Simulation summary

Formula	Symmetry	System	Functional	Remark	Result
1T-vanadium disulfide	-	-	rVV10	-	V/N 17.7 A^3/atom
In2AlGaTe6	P1	-	PBEsol	doubtful	direction-averaged optical dielectric constant 11.51; directionally averaged long-wavelength refractive index 3.392
MgScAu2	P63/mmc	-	r2SCAN	-	average DOS within approximately ±0.2 eV of the Fermi level 0.613 states/eV per atom; total energy with respect to the Fm-3m structure 47.31 meV atom⁻¹
zinc telluride	P42/mnm	-	Stillinger-Weber (force field)	-	lowest optical phonon frequency at Γ (imaginary shown as negative) 25.93 cm-1
InAl3P2Sb2	R3m	(0001) in-plane biaxial strain of +1.5%, no out-of-plane cell relaxation	r2SCAN	-	lowest optical phonon frequency at Γ (imaginary shown as negative) 46.27 cm-1
Ti3Cu2Al3	P3m1	-	r2SCAN	-	average DOS within approximately ±0.2 eV of the Fermi level 0.494 states/eV per atom; spin polarization near the Fermi level -26.24 %; max. atomic spin moment ms 1.112 μ_B
AlLa2	P4/mmm	-	AM05	-	formation enthalpy -0.20 eV/atom
Ca4ZnCdAs4	Cm	-	LDA	-	electron band mass 0.33 m_e
Be8Se7O	P3m1	-	HSE06	-	theoretical bandgap energy 2.97 eV
CsRbSe	P4/nmm	cell parameters taken from CsKSe	HSE06	-	theoretical minimum direct energy gap 2.885 eV
MoAgZn2	P4/mmm	-	r2SCAN+SOC	-	average DOS within approximately ±0.2 eV of the Fermi level 0.306 states/eV per atom; average Fermi velocity 7.614 10⁵ m/s
MoPtNi2	I4/mmm	-	PET-OMat-S (machine-learned potential)	-	V/N 13.1 A^3/atom